Formula  Symmetry  Case  Theory  Result
orthorhombic VTi6Sb  Amm2  121Sb Mössbauer effect  DFT-r2SCAN  isomer shift against InSb (Sb) 2.56 mm/s; quadrupole coupling (Sb) -1.39 mm/s; field gradient Vzz (Sb) 3.16 ×10²¹ V/m²; field gradient's asymmetry (Sb) 0.69
orthorhombic PtLa3Si2  Pnma  -  DFT-r2SCAN  volume 27 Å³ per atom
hexagonal GaZnEr  P63mc  -  DFT-r2SCAN  electrons per atom (filled shells, Er 5d) 2.4; band centre from the Fermi level (filled shells, Er 5d) -2.49 eV; electrons per atom (filled shells, Zn 3d) 9.9; band centre from the Fermi level (filled shells, Zn 3d) -7.54 eV; electrons per atom (filled shells, Ga 4s) 1.2; band centre from the Fermi level (filled shells, Ga 4s) -6.75 eV
monoclinic Ca3Ge2As4  P21/c  -  r²SCAN shifted to the HSE06 gap  refractive index at 589 nm (at 17° from a) 3.87; refractive index at 589 nm (along b) 3.92; refractive index at 589 nm (at 39° from c) 4.44
orthorhombic LiCu2BP2O10H2  P212121  -  DFT-HSE06  theoretical band gap 4.1 eV
orthorhombic MnNdRbTe3  Cmcm  -  r²SCAN+rVV10  net moment without 4f moments 0.00 μB per formula unit
Cs2LiIrF6  Fm-3m  -  DFT-r2SCAN  electron density of states mass 5.1 m_e; effective density of conduction states at 300 K 2.9e+20 per cm³; distance to the next conduction band 0.31 eV; hole mass 14 m_e; hole density of states mass 33 m_e; effective density of valence states at 300 K 4.8e+21 per cm³
tetragonal GaPdCaGe2  I-4m2  -  DFT-r2SCAN  interband ε2 (0.5 eV) 19; interband ε2 (0.75 eV) 23; interband ε2 (1 eV) 31; interband ε2 (1.25 eV) 22; interband ε2 (1.5 eV) 23; interband ε2 (2 eV) 18
tetragonal GaCu15  P4/mmm  -  DFT-r2SCAN  colour CIELAB (L*) 86; colour CIELAB (a*) 2; colour CIELAB (b*) 10; colour CIELAB (C*) 10
triclinic MoSr3O6  P1  -  DFT-r2SCAN  hole mass (at 13° from a) 30 m_e
orthorhombic bismuth tantalate  Pnna  -  r²SCAN shifted to the HSE06 gap  onset of direct absorption at 1 per μm 4.77 eV; theoretical onset above band gap 0.31 eV; onset of direct absorption at 10 per μm 5.17 eV; direct absorption at 589 nm 0.00 per μm; efficiency of an ideal solar cell 0.5 μm thick by direct absorption 0.0 %
monoclinic CrY2O6  C2/c  -  DFT-r2SCAN  electron mass (along b) 4.0 m_e; electron mass (at 13° from c) 5.3 m_e; electron mass (at 13° from the normal to the bc plane) 32 m_e
monoclinic ZnAg2SiO4  Pc  -  r²SCAN+SOC  valence spin splitting 93 meV; conduction spin splitting 0.00 meV
tetragonal Ga4Co3Mn  P4/mmm  -  DFT-r2SCAN  electrons per atom (filled shells, Mn 3d) 5.8; band centre from the Fermi level (filled shells, Mn 3d) -2.54 eV; electrons per atom (filled shells, Co 3d) 8.0; band centre from the Fermi level (filled shells, Co 3d) -1.84 eV; electrons per atom (filled shells, Ga 4s) 1.1; band centre from the Fermi level (filled shells, Ga 4s) -7.74 eV
V6ZnAl5  Immm  -  DFT-r2SCAN  shear modulus 82.3 GPa; Young's modulus 200 GPa; Poisson ratio 0.21; density 4.81 g/cm³; hydrostatic bulk modulus 115 GPa; universal anisotropy index 1.2
CoRh2  P4/nmm  -  DFT-r2SCAN  colour CIELAB (L*) 90; colour CIELAB (a*) 0.00; colour CIELAB (b*) 3; colour CIELAB (C*) 3
rhombohedral ReY6O12  R-3  -  DFT-r2SCAN  field gradient Vzz (Y) -13.2 ×10²¹ V/m²; field gradient's asymmetry (Y) 0.39; field gradient Vzz (Re) -20.3 ×10²¹ V/m²; field gradient's asymmetry (Re) 0.00; quadrupole coupling size (Re) 952 MHz; highest NQR line (Re) 286 MHz
MgFe4Rh5  P4/mmm  -  DFT-r2SCAN  electrons per atom (filled shells, Fe 3d) 6.4; band centre from the Fermi level (filled shells, Fe 3d) -4.10 eV; electrons per atom (filled shells, Rh 4d) 8.5; band centre from the Fermi level (filled shells, Rh 4d) -3.08 eV
CaIr2P2  P3221  -  DFT-r2SCAN  electron mass (in the ab plane) 1.2 m_e; electron mass (along c) 0.82 m_e
orthorhombic Hg2TlCsSe4  I222  -  r²SCAN+rVV10  electron mass (along a) 0.21 m_e; electron mass (along b) 0.42 m_e; electron mass (along c) 0.53 m_e
tetragonal InIr2Sc3  P4/mmm  -  DFT-r2SCAN  formation energy -0.9 eV per atom
Y5Ag2  C2/c  -  DFT-r2SCAN  volume 29 Å³ per atom
PaCrAl  C2/m  -  DFT-r2SCAN  unscreened plasma energy of free electrons 3.09 eV; least unscreened plasma energy over polarisations 2.35 eV; lowest plasmon 17.16 eV; sunlight absorbed by an opaque piece 41 %; daylight through a 10 nm film 17 %; width of hyperbolic range 0.00 eV
trigonal Au2NiSb6  P-31m  -  r²SCAN+rVV10  interband ε2 (3 eV) 14; interband ε2 (5 eV) 4.6